Task: estimate the LAK on r2SCAN geometries result for a Ga atom (bonded to 6 O; 3.82 Å from the defect) at an O vacancy holding one H (charge +1; as H on metal; the missing O was bonded to 4 Ga; nearest metals Ga at 1.8 Å, Ga at 2.1 Å, Ga at 2.2 Å, Ga at 2.3 Å and Ga at 3.4 Å) in glassy Ga2O3 (remark: such values missed their lab check; a learned potential made the glass).
Answer: quadrupole coupling C_Q of ⁷¹Ga -12.5 MHz

Q: What does r2SCAN give for interstitial H atom in the vicinity of the a-HfO2/a-SiO2 interface (on the a-SiO2 side, 2.5 Å from interface 2, bonds: 1 O at charge +1, 1 Si at charge -1) (remark: one site in one model; a metastable level in HSE06; includes a wider rearrangement of the stack; the H stays a proton, with its electrons on the stack's own atoms; the same calculation in HSE06 missed its lab check)?
A: The transition level above valence band of amorphous HfO2 (+1/0) is 4.14 eV.

Task: estimate the optB86b-vdW result for 1L H-WSTe (Te-W-S, Te side down) on 1L WSe2 in the AbA CaC configuration (stacking listed bottom to top, anions in uppercase, layers strained to a common in-plane lattice constant) (remark: not checked against measurements; sensitive to the choice of valence shells).
Answer: energy relative to AbA BcB stacking -7.71 meV per unit cell and interlayer spacing between the facing atomic planes 3.367 Å

Q: What does RPBE//rev-vdW-DF2 give for the reaction HCOOH* → COOH* + H* on Mo(110) precovered with 7.1 F per nm² (1.12 nm² cell) (remark: not checked against measurements; the layer rearranges into a higher form than its reference, and a lower one may exist)?
A: The reaction energy (each species adsorbed separately) is -0.43 eV.

Q: What does HSE06 on r2SCAN geometries give for an O atom (bonded to 1 In, 1 Ga and 1 Zn; 3.45 Å from the defect) at an O vacancy holding one H (charge +1; as H on metal; the missing O was bonded to 2 In and 1 Ga; nearest metals In at 2.1 Å, In at 2.2 Å, Ga at 2.9 Å, Zn at 3.8 Å and Zn at 4.1 Å) in amorphous InGaZnO4 of low density (5.53 g/cm³) (remark: such values missed their lab check; a learned potential made the glass)?
A: The quadrupole coupling C_Q of ¹⁷O is 5.70 MHz.

Task: estimate the CCSD(T)//PBE0-D3(BJ) result for the gas-phase reaction CH3C(CH3)C(CH3)CH3 → CH3C(CH2)C(CH3)CH3 + H (remark: not checked against measurements).
Answer: reaction enthalpy at 298 K 358.8 kJ/mol

Task: estimate the PBEsol ΔSCF on r2SCAN geometries result for an O atom (bonded to 1 Al at 1.87 Å and 2 Hf at 2.10 to 2.11 Å; bonded to the added Al; 2.0 Å into the amorphous HfO2 from the electrode's outer plane) at Al on Ti's site (in the electrode's outer plane) in a stack of metal-insulator-metal stack (amorphous HfO2, Ti3AlC(001) electrodes) (remark: atoms' shifts narrowly missed their lab check; one small model of the interface; the stack's own moments are left out).
Answer: core-level O 1s binding-energy shift (relative to the same atom without the defect) 0.17 eV, initial-state part of the O 1s shift (relative to the same atom without the defect) -0.01 eV and final-state (screening) part of the O 1s shift (relative to the same atom without the defect) 0.18 eV

Task: estimate the harmonic transition-state theory on rev-vdW-DF2 result for the reaction CH3C(CH)C(CH2)CH3* + O* → CH3C(CH)C(CH)CH3* + OH* on the Ru(10-11) surface (remark: this method missed its lab check on barriers).
Answer: log10 of the forward rate constant in s⁻¹ (200 °C, per site at unit coverages) 1.1, log10 of the forward rate constant in s⁻¹ (300 °C, per site at unit coverages) 3.3, log10 of the forward rate constant in s⁻¹ (400 °C, per site at unit coverages) 4.9 and log10 of the backward rate constant in s⁻¹ (300 °C, per site at unit coverages) 3.1

Q: What does binary-encounter-Bethe (BEB) theory on Hartree-Fock orbitals with an ωB97M-V threshold give for gaseous PdCp(NH2) (name: amido(cyclopentadienyl)palladium) (remark: not checked against measurements; Hartree-Fock's electronic state may differ from DFT's)?
A: The electron-impact ionization rate coefficient (Maxwellian electrons, kT = 2 eV) is 9.2e-16 m³/s, the electron-impact ionization rate coefficient (Maxwellian electrons, kT = 3 eV) is 5.4e-15 m³/s, the electron-impact ionization rate coefficient (Maxwellian electrons, kT = 5 eV) is 2.9e-14 m³/s and the electron-impact ionization rate coefficient (Maxwellian electrons, kT = 10 eV) is 1.3e-13 m³/s.

Q: What does r2SCAN+rVV10 give for aniline adsorbed on hydrogen-passivated Si0.5Ge0.5(100)-(2×1) surface with a single H on every dimer atom (in-plane cell area 1.22 nm²) (remark: one random arrangement of the alloy)?
A: The shortest distance from the molecule's C to the surface's H is 2.64 Å.

Task: estimate the r2SCAN-D4//ωB97X-D3(BJ) result for the exit-channel complex of the gas-phase Pt(CH2CHCH2)2 + SiH4 → Pt(CH2CHCH2)(SiH3) + CH3CHCH2 silylation (spin singlet) (remark: not checked against measurements).
Answer: enthalpy at 298 K relative to the separated reactants -113.2 kJ/mol

Q: What does rev-vdW-DF2//r2SCAN+rVV10 give for the etch step *ReF2 + *F → ReF3(g) (the Re is an adatom, and takes F from the terrace) on Re(0001) with 1.0 F per nm² on its terrace (1.05 nm² cell) (remark: not checked against measurements; the open-shell product is less sure)?
A: The overall barrier (largest rise from any state to a later one, desorption included) is 4.89 eV.

Task: estimate the rev-vdW-DF2 result for the (111) surface plane of Rh2Si (space group Pnma) (outer planes as cut: Rh/Si/Si/Rh at depths of 0.0/0.1/0.3/0.9 Å, axes: 5.5 × 3.9 × 7.4 Å) (remark: not checked against measurements).
Answer: work function 5.1 eV

Task: estimate the HSE06-D3(BJ)//r2SCAN+rVV10 result for the reaction O-H* + AlMe3 → O-AlMe2* + CH4 (AlMe3 = trimethylaluminium) on Cu2O(100) with 5.6 bridging OH per nm² (a model of copper's native oxide) (1.43 nm² cell) (remark: r2SCAN+rVV10 missed its lab check on barriers).
Answer: activation barrier (from the adsorbed state) 0.52 eV and transition-state energy (relative to the separated reactants) -0.98 eV

Task: estimate the r2SCAN+rVV10 result for wurtzite AlN:Sc with 50% cation substitution and Sc columns running along the c axis (unstrained Al24Sc24N48 supercell).
Answer: effective coordination number of Al 4.0, mean bond length of Al 1.907 Å, effective coordination number of Sc 4.0, mean bond length of Sc 2.094 Å, effective coordination number of N 3.7 and mean bond length of N 1.979 Å

Task: estimate the r2SCAN+rVV10 result for a C atom (in C10H24MoN3; bonded to 3 H and N; one of 2 alike) of the adsorbed product of the step O-H* + Mo(NtBu)2(NMe2)2 → O-Mo(NtBu)2(NMe2)* + HNMe2 on OH-terminated m-HfO2(-111) (terminal OH: 2.3 nm⁻², bridging OH: 2.3 nm⁻²) (surface coverage 0.76 nm⁻²) (remark: the product may have lower forms).
Answer: shortest bond length C-H 1.09 Å, longest bond length C-H 1.10 Å, bond length C-N 1.48 Å and height above the adsorbate-free surface's top heavy atom 1.2 Å

Q: What does r2SCAN+rVV10 give for rutile TiO2 with 1 Ti replaced by Si in a supercell of 8 formula units (pseudomorphic (101) film on SnO2, P1 symmetry, referred to the ideal rutile axes) (remark: not checked against measurements; undoped rutile TiO2 comes out much too soft; includes local shifts around the defects)?
A: The mean polar displacement of Ti along a is 0.029 Å, the mean polar displacement of Ti along b is 0.005 Å and the mean polar displacement of Ti along c is 0.000 Å.

Q: What does rev-vdW-DF2//r2SCAN+rVV10 give for the reaction Al* + 3 F* + CH4(g) → Al vacancy + AlF2(CH3)(g) + HF(g) at a top Al atom (originally bonded to 4 F and 2 O) on amorphous-state AlOF (1.39 nm² supercell with the surface rebuilt) (remark: r2SCAN+rVV10 missed its lab check on which materials etch; one site of one small amorphous model)?
A: The overall reaction energy per atom removed is 6.34 eV.

Q: What does scalar-relativistic CCSD(T) give for a pair of neutral P and Tc atoms in vacuum (ΔE = E_pair − ΣE_atom, lowest electronic state identified) (remark: not checked against measurements)?
A: The interaction energy (0.2 Å apart) is 11601.9 eV, the interaction energy (0.25 Å apart) is 7103.7 eV, the interaction energy (0.3 Å apart) is 4662.1 eV, the interaction energy (0.35 Å apart) is 3246.6 eV, the interaction energy (0.4 Å apart) is 2319.1 eV and the interaction energy (0.45 Å apart) is 1654.3 eV.

Q: What does r2SCAN+rVV10 give for a Se vacancy near the interface of h-BN on monolayer WSe2 (1.6 Å into the monolayer WSe2 from interface 2, at a site bonded to 3 W) (remark: one site in one model; one charge is only metastable; includes a wider rearrangement of the stack; not converged with the cell's size; the same calculation in HSE06 missed its lab check)?
A: The transition level above valence band of monolayer WSe2 (-1/-2) is 1.79 eV.

Task: estimate the ωB97M-V/SMD//B3LYP-D4 result for W-O bond breaking by Cl⁻(aq) in WO3 modeled as a WO2(OH)-OWO2OH cluster (plus 3 explicit H2O, etchant conc. 1 M, route beginning with attachment of the incoming group to the metal) (remark: this method missed its lab check; the change with temperature is unreliable; the metal has fewer neighbors than in many solids, so may react far more easily than its film; the metal may hold too few waters; ωB97M-V's barriers on metals are below measured ones; forms with a further bridge, which can be much lower, were left out).
Answer: Gibbs energy barrier at 80 °C (largest rise from the reactants or any minimum reached first) 43.5 kJ/mol and log10 of the Eyring rate per bond in s⁻¹ (80 °C, 1 mol/L of etchant) 6.4

Task: estimate the ωB97M-V//ωB97X-D3(BJ) result for gaseous Mo(CO)4(CNMe) (name: tetracarbonyl(methyl isocyanide)molybdenum).
Answer: Mo 4d share of the orbital emptied by vertical ionization 68 %, O 2p share of the orbital emptied by vertical ionization 16 %, C 2p share of the orbital emptied by vertical ionization 10 %, N 2p share of the orbital emptied by vertical ionization 4 % and root-mean-square radius of the orbital emptied by vertical ionization 1.8 Å

Task: estimate the HISS result for an interstitial O atom (O_i) in wurtzite GaN (space group P63mc) (μ_tot(q = +1) = 1 μB, μ_tot(q = 0) = 0 μB) (remark: the same atoms are lower as another defect; from an extrapolated curve; such barriers missed their lab check, and real ones can be far lower).
Answer: classical capture barrier from the configuration-coordinate curves (hole capture at charge 0) 0.01 eV

Task: estimate the rev-vdW-DF2 result for the reaction N(CH3)3* → CH3N(CH2)CH3* + H* on Al-terminated Al3Ta(110).
Answer: C-H distance in the transition state (breaking bond) 1.50 Å, magnitude of the transition state's imaginary frequency (rigid slab) 1382 cm-1, net Bader charge on the adsorbate in the transition state -0.78 e and zero-point correction to the forward barrier -0.18 eV

Task: estimate the r2SCAN+rVV10 result for SiH2(ads) on clean Ir(111) (coverage 0.98 per nm², reacted: split into SiH (on Ir) and H (on Ir), 1 Si-H bond opened).
Answer: net Bader charge on the adsorbate's original atoms 1.38 e and work function change on adsorption -0.42 eV

Q: What does HSE06 give for Ge_S in free-standing monolayer 1T-HfS2 (remark: such sites, shapes and spins missed their lab check)?
A: The Bader charge of the Ge atom (charge 0) is -0.57 e, the net spin moment (charge -1) is 1 μB, the distance from the Ge atom to its nearest neighbour, Hf (charge -1) is 2.62 Å, the Bader charge of the Ge atom (charge -1) is -0.89 e, the net spin moment (charge -2) is 0.0 μB and the distance from the Ge atom to its nearest neighbour, Hf (charge -2) is 2.59 Å.

Task: estimate the r2SCAN ΔSCF on r2SCAN+rVV10 geometries result for a surface N atom (bonded to 3 Al, and to Si of the adsorbate; level with the adsorbate-free surface's top heavy atom) beside reacted SiH4 (split into SiH3 (on N) and H (on Al)) on bare AlN(10-10) (coverage 1.08 per nm²) (remark: its lab check passed, but had no case like this; other products may be lower).
Answer: core-level N 1s binding energy (from the vacuum level of the adsorbate-free surface, calibrated to one measured line) 402.14 eV, core-level N 1s binding-energy shift (relative to the substrate's own line) 1.03 eV, initial-state part of the N 1s shift (relative to the substrate's own line) 0.71 eV and final-state (screening) part of the N 1s shift (relative to the substrate's own line) 0.32 eV

Q: What does HSE06 on r2SCAN geometries give for an O atom (bonded to 1 Ga and 2 Zn at 1.79 to 1.94 Å) in amorphous 1:3:6 indium-gallium-zinc oxide (melt-quench model no. 1, without defects) (remark: such values missed their lab check; a learned potential made the glass)?
A: The quadrupole coupling C_Q of ¹⁷O is 4.96 MHz.

Q: What does rev-vdW-DF2//r2SCAN+rVV10 give for the reaction SiH3CH3(g) → SiH2CH3* + H* (dissociative adsorption) at the two atoms of one dimer (bare Si and bare Si) on clean Si0.25Ge0.75(001)-2×1, strained to the lattice of Si (−3.0%) (2.36 nm² cell) (remark: r2SCAN+rVV10 missed its lab check on barriers; one random arrangement of the alloy)?
A: The activation barrier (from the adsorbed state) is 0.39 eV, the transition-state energy (relative to the separated reactants) is -0.04 eV, the reverse barrier is 1.92 eV and the overall barrier (largest rise from any state to a later one) is 0.39 eV.

Task: estimate the DD-PBE0 on HSE06 geometries result for interstitial H next to interstitial H in α-Al2O3 (space group R-3c) (charge +1, spin 1/2, about C1 symmetry) (remark: this charge is never the stable one).
Answer: net spin on all the Al atoms 0.01 electrons, net spin on all the H atoms 0.57 electrons and net spin on all the O atoms 0.42 electrons

Q: What does HSE06 (relaxed in HSE06) + transition-state theory with r2SCAN prefactors give for O vacancy in amorphous In–Ga–O with a cation ratio In:Ga of 3:1 (180-atom supercell, sample 6) (remark: a learned potential made the glass; not checked against measurements; corrected for the glass's own relaxation)?
A: The log10 of the defect's diffusivity in cm²/s (at 300 °C, Fermi level at the conduction band minimum, with trapping at charge 0) is -11.8.

Q: What does DD-PBE0 give for V_O in amorphous In-Ga-Zn-O (In:Ga:Zn = 10:1:1 at. ratio) (remark: a learned potential made the glass; not checked against measurements; some of its traps are shallow in r2SCAN, and may ionise in a larger cell)?
A: The standard deviation over samples of the transition level (+2/0, between each charge's most stable site) is 0.15 eV.